Computed values

[GGA-PBEsol] ordered Cs0.5K0.5BaSb [No. 164], (1,1) superlattice (remark: doubtful): mean high-frequency relative permittivity = 9.947, directionally averaged long-wavelength refractive index = 3.154